Calculated properties

Q: What does HSE06 on r²SCAN geometries give for an O atom (bonded to 3 Ga; 2.55 Å from the defect) at an O vacancy (charge +2; the missing O was bonded to 4 Ga; nearest metals Ga at 2.1 Å, Ga at 2.1 Å, Ga at 2.3 Å, Ga at 2.4 Å and Ga at 3.1 Å) in Ga₂O₃ in the amorphous state (remark: such values missed their lab check; a learned potential made the glass)?
A: The quadrupole coupling C_Q of ¹⁷O is 5.48 MHz.

Q: What does RPBE on r²SCAN geometries give for dissolved Au in Pd2Si in P-62m (rich limits set by the pure elements or spontaneous vacancies, ignoring other compounds) (remark: not checked against measurements; this route is in doubt)?
A: The equilibrium activation energy of diffusion as an interstitial, from its most stable site (Pd-rich) is 3.97 eV and the equilibrium activation energy of diffusion as an interstitial, from its most stable site (Si-rich) is 3.80 eV.

Q: What does transition-state theory on RPBE//r²SCAN+rVV10 give for the reaction O-H* + Al(OMe)3 → O-Al(OMe)2* + MeOH (first ligand exchange) on (101) face of α-cristobalite (SiO₂) bearing 4.9 single silanols (≡Si–OH) per square nanometre (1.63 nm² cell) (remark: r2SCAN+rVV10 missed its lab check on barriers)?
A: The log10 of the rate constant of crossing the barrier in s⁻¹ (from the adsorbed state, 100 °C) is 10.4, the log10 of the rate constant of crossing the barrier in s⁻¹ (from the adsorbed state, 200 °C) is 10.6, the log10 of the rate constant of crossing the barrier in s⁻¹ (from the adsorbed state, 300 °C) is 10.7 and the log10 of the rate constant of crossing the barrier in s⁻¹ (from the adsorbed state, 400 °C) is 10.7.

Q: What does HSE06 on r²SCAN geometries give for a Zn atom (bonded to 4 O; 3.77 Å from the defect) at interstitial H (charge +1; as a hydroxyl; nearest metals Zn at 2.5 Å, Ga at 2.5 Å, Zn at 2.5 Å, Zn at 2.6 Å and Zn at 2.7 Å) in amorphous oxide of Ga and Zn in the atomic ratio 1:5 (remark: such values missed their lab check; a learned potential made the glass)?
A: The quadrupole coupling C_Q of ⁶⁷Zn is -16.9 MHz.

Task: estimate the PBE0-D3(BJ) on r²SCAN+rVV10 geometries result for the reaction Si-O + HF → Si-F + H-O of one molecule with one Si-O bond in Na₂Si₂O₅ in the amorphous state (at one 1.64 Å bond picked as typical, with the attacked Si bonded to 4 O, and the leaving O to 2 Si at an angle of 130° to the bond) (remark: the same calculation in r2SCAN+rVV10 missed its lab check on reaction energies; a learned potential made the glass; other bonds change too; the search is unsure in glasses with a metal).
Answer: reaction energy (from the free gas and the empty glass, negative if favourable) 0.33 eV

Task: estimate the r²SCAN+rVV10//rev-vdW-DF2 result for the reaction Hdmap* → dmap* + H* on Al-terminated Ni2Al3(10-11) (Hdmap: 1-dimethylamino-2-propanol, dmap: 1-dimethylamino-2-propoxide) (remark: not checked against measurements).
Answer: reaction energy (each species adsorbed separately) -1.76 eV

Q: What does ωB97X-D3(BJ) give for gaseous NbF5(SMe2)⁻ (doublet, anion of: (dimethyl sulfide)pentafluoroniobium)?
A: The Hirshfeld charge on the Nb atom is 0.69 e, the least positive Hirshfeld charge on one F atom is -0.40 e, the most positive Hirshfeld charge on one F atom is -0.32 e, the Hirshfeld charge on the dimethyl sulfide ligand is 0.07 e, the Hirshfeld spin population on the Nb atom is 0.81 and the lowest Hirshfeld spin population on one F atom is 0.00.

Q: What does DD-PBE0 on HSE06 geometries give for Al-site Ge next to Al-site Ge (GeAl–GeAl) in alpha-Al₂O₃ (charge -1, spin 1/2, about C1 symmetry, nucleus: Al with 6 O at 1.82 to 1.99 Å, 2.85 Å from the atom with the most spin) (remark: this charge is never the stable one)?
A: The quadrupole coupling eQVzz/h of ²⁷Al is 3.27 MHz and the net spin on the atom (in its Voronoi cell) is -0.002 electrons.

Task: estimate the rev-vdW-DF2 result for an ordered monolayer of the carboxylic acid C13H26O2 (R-COOH → RCOO* + ½ H2, R = dodecyl) on Nb(110) (clean surface) (5.21 molecules per nm², 2 per cell) (remark: a carboxylate has bent over, and binds through its carbon too).
Answer: number of gauche bonds in the tails 0 per cell, mean number of bonds to the surface 8 per molecule, mean bond length from the molecule's O to the surface's Nb 2.21 Å and mean bond length from the molecule's C to the surface's Nb 2.50 Å

Task: estimate the harmonic transition-state theory on rev-vdW-DF2 result for CH₃CH(CH₃)OH* → CH₃CH(CH₂)OH* + H* on acac-precovered Ru(0001) (2.5 acac/nm²) (1.59 nm² cell, acac: acetylacetonate) (remark: this method missed its lab check on clean surfaces' barriers; may be too fast, as any rise to the separated fragments isn't counted).
Answer: log10 of the forward rate constant in s⁻¹ (200 °C) 4.0, log10 of the forward rate constant in s⁻¹ (300 °C) 5.5 and log10 of the forward rate constant in s⁻¹ (400 °C) 6.5

Task: estimate the optB88-vdW//rev-vdW-DF2 result for Al(CH3CH(CH2)CH3)(hfac) adsorbed on Al/Cu-terminated θ-CuAl2(101) (hfac: hexafluoroacetylacetonate) (remark: the same calculation in rev-vdW-DF2 missed its lab check).
Answer: formation energy (against Al(s), CH4(g), H2O(g), HF(g) and H2(g)) 7.88 eV

Q: What does r²SCAN give for Cl hopping between interstitial positions in NbB₂ in P6/mmm (at the highest saddle for diffusion in three dimensions, Cl next to 2 B and 2 Nb) (remark: the real crystal is probably full of vacancies, unlike this ideal one; rough, from a coarse k-mesh)?
A: The relaxation volume is 24.6 Å³.

Q: What does RPBE//r²SCAN+rVV10 give for the reaction O-H* + AlMe3 → O-AlMe2* + CH4 (first ligand exchange) on AlN(10-10), with one OH on each top Al and one H on each top N (0.93 nm² cell) (remark: r2SCAN+rVV10 missed its lab check on barriers)?
A: The activation barrier (from the adsorbed state) is 0.59 eV, the transition-state energy (relative to the separated reactants) is 0.33 eV and the reverse barrier (from the adsorbed products) is 2.34 eV.

Q: What does PBEsol on r²SCAN geometries give for Cu diffusing by the vacancy mechanism in Ru₂Al₃ in I4/mmm (on Ru's site, paired with a vacancy of Ru) (remark: not checked against measurements; an upper bound; activation energies built on it missed their lab check)?
A: The migration barrier (within the (001) plane) is 3.30 eV, the upper bound on the migration barrier (in all three dimensions) is 6.26 eV and the top of the highest hop in which the guest moves (above the lowest guest-vacancy pair) is 2.27 eV.

Q: What does r²SCAN give for As on Ga's site next to C on As's site in zinc-blende GaAs in F-43m (charge +1, C3v symmetry, atom: the defect's C, with 1 As and 3 Ga as neighbours)?
A: The on-site force constant (stiffest axis, with all other atoms held) is 11.2 eV/Å², the on-site force constant (middle axis, with all other atoms held) is 11.2 eV/Å² and the on-site force constant (softest axis, with all other atoms held) is 10.2 eV/Å².

Task: estimate the PBEsol ΔSCF on HSE06 geometries result for an O atom (bonded to 1 H at 0.97 Å and 3 Al at 1.91 to 1.99 Å; bonded to the added H; 4.6 Å into the amorphous Al2O3 from the interface) at an O vacancy with added H and F (charge +2; 1.5 Å into the amorphous Al2O3 from the interface) in a stack of amorphous Al₂O₃/amorphous In₃GaZn₂O₈ heterostructure (remark: atoms' shifts narrowly missed their lab check; one small model of the interface; includes a wider rearrangement of the stack).
Answer: core-level O 1s binding-energy shift (relative to the same atom without the defect) 3.23 eV, initial-state part of the O 1s shift (relative to the same atom without the defect) 2.89 eV and final-state (screening) part of the O 1s shift (relative to the same atom without the defect) 0.34 eV

Task: estimate the HSE06 ΔSCF result for a Si atom (bonded to 3 O at 1.62 to 1.65 Å and 1 Si at 2.49 Å; 1.3 Å from the defect's centre; 3.8 Å into the amorphous SiO2 from the interface) at an O vacancy (charge 0; 3.9 Å into the amorphous SiO2 from the interface) in a stack of SiO₂ on (112̄0) 4H-SiC (remark: atoms' shifts narrowly missed their lab check; one small model of the interface; the frozen core made Si's shifts 12% too large in test molecules; includes this model's interface dipole).
Answer: core-level Si 2p binding-energy shift (relative to the mean line inside the 4H-SiC without the defect) 2.13 eV

Task: estimate the binary-encounter-Bethe (BEB) theory on G0W0 levels//ωB97X-D3(BJ) result for gaseous SeCl4 (name: selenium tetrachloride) (remark: not checked against measurements).
Answer: electron energy at the peak of the ionization cross section 66 eV

Q: What does PBEsol at r²SCAN's lattice give for an As antisite on the B site next to As-site C (AsB–CAs) in cubic BAs in F4̄3m (charge -1, C3v symmetry, local vibrational mode: the 2nd highest of 4, mostly of atoms other than the defect's C, 2-fold degenerate, in a phonon gap) (remark: its lab check passed, but had no case like this; the cell may be too small; may depend on the cell's size and k-points)?
A: The harmonic wavenumber is 571 cm-1.

Q: What does HSE06 ΔSCF on r²SCAN+rVV10 geometries give for a W atom (in F5W; bonded to 5 F, and to O of the surface) of the adsorbed product of the step O-H* + WF6 → O-WF5* + HF on hydroxylated cubic bixbyite In₂O₃(111) (3.4 bridging OH/nm²) (coverage 0.56 per nm²) (remark: its lab check passed, but had no case like this; its calibration, in a metal, may not carry over; the product may have lower forms; less sure, as electrons probably drifted into a level that the hole pulls down; functionals disagree widely; less sure for a transition metal in a compound)?
A: The core-level W 4f7/2 binding energy (from the vacuum level of the adsorbate-free surface, calibrated to one measured line) is 41.94 eV.

Task: estimate the LAK with a full core hole on r²SCAN geometries result for an O atom (neighbours In at 2.10 Å (which has 5 O), In at 2.12 Å (5 O), In at 2.25 Å (6 O), In at 2.41 Å (6 O)) in In-Ga-Zn oxide (amorphous, 2:1:1 metal atomic ratio) (defect-free, quenched sample 5, 1 eV broadening, energy scale calibrated to ZnO's measured peak) (remark: not checked against measurements; a learned potential made the glass).
Answer: peak cross-section of the O K-edge absorption (1st of 2 peaks) 1.31 Mb and peak cross-section of the O K-edge absorption (2nd of 2 peaks) 0.63 Mb

Task: estimate the transition-state theory on RPBE with r²SCAN+rVV10's prefactor result for a single Pt adatom at a close-packed step on vicinal Al(100) (remark: the same calculation in r2SCAN+rVV10 missed its lab check on barriers; the prefactor is assumed, and may be tenfold off).
Answer: rate per path of hopping along the step's foot (25 °C) 20 s⁻¹, rate per path of hopping along the step's foot (100 °C) 3500 s⁻¹, rate per path of hopping along the step's foot (250 °C) 1.3e+06 s⁻¹ and rate per path of hopping along the step's foot (400 °C) 3.5e+07 s⁻¹

Q: What does a mean-field microkinetic model on optB88-vdW//rev-vdW-DF2 (worse than guessing on published processes) give for thermal ALD of TiSi₂ on Si-terminated C49-TiSi₂(021) (axes a < c < b) using TiF₄, SiH₄ and H₂ dosed in that order (doses: 10 Pa for 2 s then 100 Pa for 10 s then 100 Pa for 10 s, with 5 s purges) (remark: this model missed its lab check; some by-products' volatility is assumed; no growth of TiSi2; that may be false, as this functional puts deposition too far uphill)?
A: The net Si growth per cycle (100 °C) is 0.025 atoms/nm² and the net Ti growth per cycle (100 °C) is 0.013 atoms/nm².

Q: What does rev-vdW-DF2//r²SCAN+rVV10 give for the etch step SF6(g) → 6 F (each on 3 Ti) + S (on 3 Ti) (SF6 breaking its S-F bond) on unpassivated TiN(111) terminated by Ti (0.93 nm² cell) (remark: not checked against measurements; its electronic state is in doubt; r2SCAN+rVV10's magnetism here may be an artefact)?
A: The adsorption energy before reaction (negative if bound) is -0.19 eV.